Simulation summary

crystal	space group	method	result
beta-PtO2	Pnnm	r²SCAN	mean Pt Bader volume 12.4 Å3; mean O Bader volume 9.9 Å3
Rb3Tl3GeI8	R-3m	r²SCAN+rVV10	mean Rb Bader volume 29.9 Å3; mean Tl Bader volume 34.5 Å3; mean Ge Bader volume 20.2 Å3; mean I Bader volume 53.2 Å3